DFT results

* gaseous WBr4: PBE0-D3(BJ) energy of the broken-symmetry singlet relative to the triplet 31.2 kJ/mol
* gaseous [Mo(NMe2)5]2: ωB97M(2)//PBE0-D3(BJ) (remark: a ground state's spin is unsure) energy of the broken-symmetry singlet relative to the triplet 0.0 kJ/mol
* gaseous Ni(iPrCp)2: ωB97M-V//PBE0-D3(BJ) energy of the broken-symmetry singlet relative to the triplet 42.4 kJ/mol
* gaseous Ni(nacnac)2, nacnac: N,N'-dimethyl-2,4-pentanediiminato: ωB97M(2)//PBE0-D3(BJ) energy of the broken-symmetry singlet relative to the triplet 5.7 kJ/mol